DFT results

With r2SCAN meta-GGA, we obtain for the 193Ir Mössbauer spectrum of MgIr2Al2 (P4/mbm) an isomer shift against Ir metal (Ir) of 0.17 mm/s.

With r2SCAN+U, we obtain for alpha-manganese molybdate a mean electron mass of 5.00 electron masses.

Calculations on K₆GaAs₃ (P2₁/m) with r2SCAN+rVV10 yield a band centre from the valence band top (filled shells, As 4s) of -9.51 eV, an electrons per atom (filled shells, As 4p) of 4.5 and a band centre from the valence band top (filled shells, As 4p) of -1.13 eV.

Calculations on PuCCl (C2/m) with r2SCAN+rVV10 yield a states at the Fermi level per eV per atom of its element (Pu 6d) of 0.034, a states at the Fermi level per eV per atom of its element (Pu 5f) of 0.46, a states at the Fermi level per eV per atom of its element (C 2p) of 0.026 and a states at the Fermi level per eV per atom of its element (Cl 3p) of 0.011.

With r2SCAN meta-GGA, we obtain for Y₃PdSn₃Ge₂ (P-62m) a states at Fermi level with spin-orbit coupling of 0.52 per eV per atom.

With r2SCAN+rVV10 shifted to the HSE06 gap, we obtain for KZnSb (P-6m2) a calculated onset above band gap of 0.18 eV, an onset of direct absorption at 10 per μm of 1.72 eV and an efficiency of an ideal solar cell 0.5 μm thick by direct absorption of 27.7 %.

Calculations on SrAu₂GaGe (P4/nmm) with r2SCAN meta-GGA yield a mean Bader charge (Sr) of 1.44 e, a mean Bader charge (Au) of -0.94 e, a mean Bader charge (Ga) of 0.37 e and a mean Bader charge (Ge) of 0.08 e.

Calculations on NaThCoH₆ (F-43m) with r2SCAN shifted to the HSE06 gap yield a refractive index at long wavelengths of 2.64, an electronic permittivity of 6.99, a refractive index at 589 nm of 3.06, an onset of direct absorption at 1 per μm of 2.40 eV, a calculated onset above band gap of 0.45 eV and an onset of direct absorption at 10 per μm of 2.56 eV.